DFT results

Ba2Au4Ga3Si (P-4m2) by r2SCAN meta-GGA => absorption of a small sphere in water (400 to 700 nm) 22 μm²/μm³, absorption of a small sphere in water (700 to 1350 nm) 5.0 μm²/μm³
In5Se (C2/m) by r2SCAN meta-GGA => absorption of a small sphere in water (400 to 700 nm) 13 μm²/μm³, absorption of a small sphere in water (700 to 1350 nm) 3.1 μm²/μm³
BaCu2Ge2 (P4/nmm) by r2SCAN meta-GGA => absorption of a small sphere in water (400 to 700 nm) 24 μm²/μm³, absorption of a small sphere in water (700 to 1350 nm) 6.3 μm²/μm³
BaZnSbF (P4/nmm) by r2SCAN meta-GGA => absorption of a small sphere in water (400 to 700 nm) 3.6 μm²/μm³, absorption of a small sphere in water (700 to 1350 nm) 0.15 μm²/μm³
CoPd4Pt5 (P4/mmm) by r2SCAN meta-GGA => absorption of a small sphere in water (400 to 700 nm) 12 μm²/μm³, absorption of a small sphere in water (700 to 1350 nm) 2.4 μm²/μm³
TbNi2Ge2 (I4/mmm) by r2SCAN meta-GGA => absorption of a small sphere in water (400 to 700 nm) 20 μm²/μm³, absorption of a small sphere in water (700 to 1350 nm) 8.7 μm²/μm³
ZrPdAu2 (Pmmn) by r2SCAN meta-GGA => absorption of a small sphere in water (400 to 700 nm) 12 μm²/μm³, absorption of a small sphere in water (700 to 1350 nm) 6.1 μm²/μm³
Ba3Fe2AlO9 (P-3m1) by r²SCAN+U => absorption of a small sphere in water (400 to 700 nm) 18 μm²/μm³, absorption of a small sphere in water (700 to 1350 nm) 15 μm²/μm³
WRuB (C2/m) by r2SCAN meta-GGA => absorption of a small sphere in water (400 to 700 nm) 8.2 μm²/μm³, absorption of a small sphere in water (700 to 1350 nm) 4.4 μm²/μm³
La4GeAs2Se (P2/m) by r²SCAN+rVV10 => absorption of a small sphere in water (400 to 700 nm) 13 μm²/μm³, absorption of a small sphere in water (700 to 1350 nm) 7.5 μm²/μm³
NiTeF2 (R-3m) by r²SCAN+U+rVV10 => absorption of a small sphere in water (400 to 700 nm) 21 μm²/μm³, absorption of a small sphere in water (700 to 1350 nm) 0.57 μm²/μm³
Mg3Ag3AuZn2 (P-62m) by r2SCAN meta-GGA => absorption of a small sphere in water (400 to 700 nm) 13 μm²/μm³, absorption of a small sphere in water (700 to 1350 nm) 2.0 μm²/μm³
Y4ScTe5 (I4/mmm) by r²SCAN+rVV10 => absorption of a small sphere in water (400 to 700 nm) 20 μm²/μm³, absorption of a small sphere in water (700 to 1350 nm) 14 μm²/μm³
Ag5SeF2 (Cm) by r2SCAN meta-GGA => absorption of a small sphere in water (400 to 700 nm) 17 μm²/μm³, absorption of a small sphere in water (700 to 1350 nm) 4.0 μm²/μm³
Ho4PdGa12 (Im-3m) by r2SCAN meta-GGA => absorption of a small sphere in water (400 to 700 nm) 11 μm²/μm³, absorption of a small sphere in water (700 to 1350 nm) 3.5 μm²/μm³
Au3Ga2Bi (Pmmn) by r2SCAN meta-GGA => absorption of a small sphere in water (400 to 700 nm) 11 μm²/μm³, absorption of a small sphere in water (700 to 1350 nm) 2.9 μm²/μm³
WMo2Te2S4 (P3m1) by r²SCAN+rVV10 => absorption of a small sphere in water (400 to 700 nm) 5.7 μm²/μm³, absorption of a small sphere in water (700 to 1350 nm) 1.3 μm²/μm³
α-thorium disilicide by r2SCAN meta-GGA => absorption of a small sphere in water (400 to 700 nm) 16 μm²/μm³, absorption of a small sphere in water (700 to 1350 nm) 3.6 μm²/μm³
Sc3Cu4Sn2Si2 (Immm) by r2SCAN meta-GGA => absorption of a small sphere in water (400 to 700 nm) 11 μm²/μm³, absorption of a small sphere in water (700 to 1350 nm) 4.5 μm²/μm³
SrNiZrS3 (Cmcm) by r2SCAN meta-GGA => absorption of a small sphere in water (400 to 700 nm) 15 μm²/μm³, absorption of a small sphere in water (700 to 1350 nm) 2.8 μm²/μm³
LiRuPdSi (F-43m) by r2SCAN meta-GGA => absorption of a small sphere in water (400 to 700 nm) 20 μm²/μm³, absorption of a small sphere in water (700 to 1350 nm) 6.6 μm²/μm³
HfZrMoZn (P4mm) by r2SCAN meta-GGA => absorption of a small sphere in water (400 to 700 nm) 11 μm²/μm³, absorption of a small sphere in water (700 to 1350 nm) 6.9 μm²/μm³
Ta4CoB (P4/mcc) by r2SCAN meta-GGA => absorption of a small sphere in water (400 to 700 nm) 11 μm²/μm³, absorption of a small sphere in water (700 to 1350 nm) 3.8 μm²/μm³
Hf2FeRu (P4/mmm) by r2SCAN meta-GGA => absorption of a small sphere in water (400 to 700 nm) 9.3 μm²/μm³, absorption of a small sphere in water (700 to 1350 nm) 5.4 μm²/μm³